Tl2HgGeTe4(100) (I-42m), 12.5 Å thick film | PBEsol | specific surface energy 0.19 J m-2
Ti5Mo(001) (P-1), 13.2 Å thick film | r²SCAN | specific surface energy 1.97 J m-2
Ag3Cu (P4/nmm), (100) surface, 8.5 Å film | MACE-MPA-0 (machine-learned potential) | specific surface energy 0.92 J m-2
ordered Sn0.5Ge0.5O2(001) (Pmmm), 9.8 Å thick film | optB86b-vdW (remark: doubtful: it includes the strain energy of another functional's geometry) | specific surface energy 1.36 J m-2
thortveitite-type calcium pyroarsenate(110), 11.1 Å thick film | PBEsol+D3(BJ) (remark: doubtful: it includes the strain energy of another functional's geometry) | specific surface energy 0.81 J m-2
Rh2AgSn2 (P4/mbm), (100) surface, 11.3 Å film | r²SCAN | specific surface energy 1.56 J m-2
HgZn4S2Te3 (R3m), (11-20) surface, 8.3 Å film | r²SCAN | specific surface energy 0.14 J m-2
Ta4Mo3(100) (C2/m), 10.1 Å thick film | optB86b-vdW (remark: doubtful: it includes the strain energy of another functional's geometry) | specific surface energy 3.22 J m-2
Sc4PdCu2Ga(10-10) (R-3m), 5.3 Å thick film | GAM (remark: doubtful: it includes the strain energy of another functional's geometry) | specific surface energy 1.69 J m-2
NaGdSe2(11-20) (R-3m), 8.3 Å thick film | MACE-MPA-0 (machine-learned potential) | specific surface energy 0.69 J m-2
Hf5NbRu6(001) (Immm), 13.6 Å thick film | PBEsol | specific surface energy 2.33 J m-2
EuI2 (europium diiodide) (Pnma), (100) surface plane, 12.1 Å thick film | r²SCAN | specific surface energy 0.10 J m-2